First-principles data

- Sr2Te3Se3 (Cm): AM05 harmonic average of the effective mass of holes over crystal directions 0.485 m_0, alloy formation enthalpy from the P-421m parent compounds SrTe3 and SrSe3 -57.74 meV/atom
- Fe5Al6 (Immm), (001) surface, 11.8 Å film: DFT-PBEsol specific surface energy 2.15 J/m2
- Rb3Mn2Br7 (I4/mmm), (001) surface, 13.6 Å film: HLE16 (remark: not the ground state) largest local magnetic moment (spin contribution) 4.648 μB
- ZrSnTe2S2, sheet: DFT-PBEsol (remark: doubtful: the cell and its end members may not have kept one structure) enthalpy of mixing from the two-dimensional end members ZrSnTe4 and ZrSnS4 of the same structure type 41.52 meV/atom
- YNbSi (I4/mmm): PBEsol+DMFT highest long-lived on-site d-electron moment in the paramagnetic (PM) phase 0.138 μB, highest instantaneous on-site magnetic moment of the d electrons 1.731 μB, mass enhancement m*/m 1.041
- FeRu2Ir8 (Cm): DFT-HSE06 (remark: not the ground state) computed VBM–CBM gap 0.00 eV
- TaRuCu2Pt2 (Imm2): DFT (LDA) (remark: doubtful: it includes the strain energy of another functional's geometry) enthalpy of formation -0.10 eV per atom
- titanium aluminum carbide 312 (P63/mmc), Ni(Al) defect, 1 in 8: DFT-PBEsol DOS within ~0.4 eV of E_F 0.395 states/eV per atom
- Zr3NiCu2Al3 (P-62m), (10-10) surface, 5.6 Å film: EAM (force field) specific surface energy 1.90 J/m2
- thortveitite-type lutetium pyrosilicate, Rh(Si) defect, 16.7% Rh: DFT-PBEsol net μ_spin per cell 1 μB, largest local magnetic moment (spin contribution) 0.462 μB
- TaV3Co2 (Fmm2): DFT-HSE06 computed VBM–CBM gap 0.00 eV
- ScCuSSe (C2/m), (100) surface, 12.4 Å film: DFT-PBEsol computed VBM–CBM gap 0.50 eV
- YF3 (P-3c1), neutral F vacancy (next to 6 F and 3 Y), 24-atom cell, F-rich: DFT-r2SCAN E_form 6.59 eV
- rhombohedral perovskite BiAlO3, In(Al) defect, 1 in 8: DFT-r2SCAN unit cell dimension a 5.447 Å, cell length c 13.55 Å, ⟨d⟩ from the doped site to its 6 NNs 2.112 Å, change in average atomic volume 4.297 %
- dicalcium nitride (R-3m), O(N) defect, 1 in 16: MACE-MPA-0 (machine-learned potential) substitution energy E_sub -3.67 eV
- Ru3RhAl4 (P4/mmm), (110) surface, 4.2 Å film: DFT-HSE06 DOS within ~0.2 eV of E_F 0.496 states/eV per atom